First-principles data

DFT-LDA gives C20H10F8O4 (space group P-1) (remark: doubtful) a hole effective mass m_h* harmonically averaged over directions of 3.109 mₑ.
GGA-PBEsol predicts that CaSiN2 (space group I-42d) has a hole effective mass m_h* harmonically averaged over directions of 1.272 mₑ, a Voigt–Reuss–Hill shear modulus of 78.12 GPa, a Hill Young's modulus E_H of 198.2 GPa, an elastic tensor component C11 of 346.9 GPa and an elastic tensor component C12 of 72.41 GPa.